a-InGaZnO4 (cooling rate 270 K/ps), In atom (neighbours O at 2.04, 2.12, 2.16, 2.20, 2.27 and 2.36 Å; nearest metal Ga at 3.11 Å), non-defective cell, melt-quench realization 5 by DFT (r2SCAN) (remark: not checked against measurements; a learned potential made the glass) → In 1s XPS binding energy shift (initial-state approximation) referenced to the mean of all In sites in the defect-free film -0.22 eV
amorphous In-Ga-Zn-O (In:Ga:Zn = 1:1:2), In atom (with a share of the trapped electrons; neighbours O at 2.16, 2.17, 2.19, 2.20 and 2.61 Å; nearest metal In at 2.96 Å; 3.96 Å from the defect) at an O vacancy holding one H (charge -1; as H on metal; the missing O was bonded to 1 In, 1 Ga and 2 Zn; nearest metals Zn at 1.9 Å, Zn at 1.9 Å, In at 2.5 Å, Ga at 2.9 Å and In at 3.4 Å) by DFT (r2SCAN) (remark: not checked against measurements; a learned potential made the glass; it may ionize in a larger cell; metals trap two of the electrons, and in HSE06 such forms are almost never as stable as charge +1; includes a lasting rearrangement of the glass; without the cell's charged background, about 0.2 eV higher per unit of positive charge; with the core hole its sign may differ) → In 1s XPS binding energy shift (initial-state approximation) referenced to the mean of all In sites in the defect-free film 0.51 eV, initial-state chemical shift of the In 1s XPS binding energy from the same atom's defect-free value 0.03 eV